Computed values

r²SCAN+rVV10//rev-vdW-DF2 run on Pb(C4H10NS)2 molecular crystal, where C4H10NS is SMILES CN(C)CC[S-], molecular crystal, space group P212121, 4 formula units per primitive cell, an ordered model of a disordered crystal (remark: the same calculation in rev-vdW-DF2 missed its lab check on differences between like compounds; melting and decomposition are ignored) finished: log10 of the vapor pressure in Pa (25 °C) = -6.2, log10 of the vapor pressure in Pa (125 °C) = -0.5, log10 of the vapor pressure in Pa (175 °C) = 1.3, log10 of the vapor pressure in Pa (225 °C) = 2.8, sublimation temperature at a vapor pressure of 1 Torr = 474 K